Task: estimate the r2SCAN+rVV10 result for C16H15FO4 (P-1).
Answer: theoretical smallest valence-to-conduction band separation at the same k-point 2.57 eV